Simulation summary

1. 4H-CSi, Rh interstitial (Rh(i)), 4H polytype, charge +1, spin 1, about C3v symmetry, nucleus: C with 4 Si at 1.85 to 2.04 Å and 1 Rh at 2.19 Å, 2.19 Å from the atom with the most spin, mean of 3 alike: DD-PBE0 on HSE06 geometries (remark: the ground state is unsure) isotropic HFCC for ¹³C 14.5 MHz, axial component b of the carbon-13 hyperfine tensor (A∥ = a + 2b) 2.93 MHz, net unpaired spin inside the atomic Voronoi polyhedron 0.046 electrons
2. cubic diamond (C), substitutional Zn (Zn(C)), charge +1, spin 3/2, about Td symmetry, nucleus: C with 4 C at 1.50 to 1.55 Å, 1.5 Å from the atom with the most spin, mean of 12 alike: PBEsol on HSE06 geometries isotropic HFCC for ¹³C -2.60 MHz, axial component b of the carbon-13 hyperfine tensor (A∥ = a + 2b) 1.04 MHz, net unpaired spin inside the atomic Voronoi polyhedron 0.023 electrons